Calculated properties

With r²SCAN on HSE06 geometries, we obtain for a pair made of fluorine replacing oxygen and yttrium replacing hafnium in m-HfO2 (charge -1, spin 1/2, on the O site with 3 Hf at a mean 2.08 Å, about C1 symmetry, nucleus: Hf with 6 O at 2.07 to 2.27 Å and 1 F at 2.16 Å, with the most spin) (remark: hardly checked against measurements for such a metal; the orbital term is left out, and may be large; the isotropic part lacks core polarization) an isotropic ¹⁷⁷Hf hyperfine coupling a of -12.0 MHz and an axial ¹⁷⁷Hf hyperfine coupling b (A∥ = a + 2b) of 5.58 MHz.

Calculations on a pair made of lanthanum replacing hafnium and lanthanum replacing zirconium in ordered Hf0.5Zr0.5O2 [No. 7] (polar orthorhombic phase, Hf and Zr in alternate (001) planes, charge -1, spin 1/2, about C1 symmetry, nucleus: Hf with 7 O at 2.11 to 2.15 Å, 2.14 Å from the atom with the most spin) with PBEsol on HSE06 geometries (remark: this charge is never the stable one; the defect's images may have set the spin's place; the isotropic part lacks core polarization) yield an isotropic ¹⁷⁷Hf hyperfine coupling a of -13.4 MHz and an axial ¹⁷⁷Hf hyperfine coupling b (A∥ = a + 2b) of -0.35 MHz.

Calculations on a pair made of hafnium replacing indium and magnesium replacing indium in c-In2O3 (charge +1, spin 1/2, on the In site with 6 O at a mean 2.18 Å and the In site with 6 O at a mean 2.19 Å, about C1 symmetry, nucleus: Hf with 6 O at 2.04 to 2.18 Å, part of the defect, 4.98 Å from the atom with the most spin) with DD-PBE0 on HSE06 geometries (remark: the isotropic part lacks core polarization) yield an isotropic ¹⁷⁷Hf hyperfine coupling a of 0.00 MHz and an axial ¹⁷⁷Hf hyperfine coupling b (A∥ = a + 2b) of 0.07 MHz.

Calculations on Cu on Hf's site in HfSiO4 [I41/amd] (charge -1, spin 1, about C2v symmetry, nucleus: Hf with 8 O at 2.12 to 2.29 Å, 3.45 Å from the atom with the most spin, mean of 2 alike) with PBEsol on HSE06 geometries (remark: hardly checked against measurements for such a metal; the isotropic part lacks core polarization) yield an isotropic ¹⁷⁷Hf hyperfine coupling a of -3.31 MHz and an axial ¹⁷⁷Hf hyperfine coupling b (A∥ = a + 2b) of 0.14 MHz.

Calculations on a pair made of hafnium replacing zirconium and titanium replacing zirconium in monoclinic O2Zr [No. 14] (charge -1, spin 1/2, about C1 symmetry, nucleus: Hf with 7 O at 2.07 to 2.26 Å, part of the defect, 3.43 Å from the atom with the most spin) with HSE06 (remark: hardly checked against measurements for such a metal; the isotropic part lacks core polarization) yield an isotropic ¹⁷⁷Hf hyperfine coupling a of -0.34 MHz and an axial ¹⁷⁷Hf hyperfine coupling b (A∥ = a + 2b) of 0.06 MHz.

With DD-PBE0 on HSE06 geometries, we obtain for a pair made of hafnium replacing silicon and phosphorus replacing silicon in α-quartz O2Si [No. 154] (charge 0, spin 1/2, about C1 symmetry, nucleus: Hf with 5 O at 1.91 to 2.82 Å, part of the defect, 3.17 Å from the atom with the most spin) (remark: this charge is never the stable one; the isotropic part lacks core polarization) an isotropic ¹⁷⁷Hf hyperfine coupling a of 2.12 MHz and an axial ¹⁷⁷Hf hyperfine coupling b (A∥ = a + 2b) of 0.20 MHz.

Calculations on a pair made of fluorine replacing oxygen and hafnium replacing aluminum in sapphire (Al2O3) (charge -1, spin 1/2, about C1 symmetry, nucleus: Hf with 5 O at 2.05 to 2.37 Å and 1 F at 2.11 Å, part of the defect and with the most spin) with HSE06 (remark: hardly checked against measurements for such a metal; the orbital term is left out, and may be large; the isotropic part lacks core polarization) yield an isotropic ¹⁷⁷Hf hyperfine coupling a of 16.2 MHz and an axial ¹⁷⁷Hf hyperfine coupling b (A∥ = a + 2b) of -17.6 MHz.

With r²SCAN on HSE06 geometries, we obtain for a pair made of hafnium replacing lanthanum and an oxygen vacancy in A-type La2O3 (charge -2, spin 3/2, on the O site with 4 La at a mean 2.39 Å, about C3v symmetry, nucleus: Hf with 3 O at 2.02 Å, part of the defect, 3.41 Å from the atom with the most spin) (remark: hardly checked against measurements for such a metal; the ground state is unsure; the isotropic part lacks core polarization) an isotropic ¹⁷⁷Hf hyperfine coupling a of -90.9 MHz and an axial ¹⁷⁷Hf hyperfine coupling b (A∥ = a + 2b) of 2.08 MHz.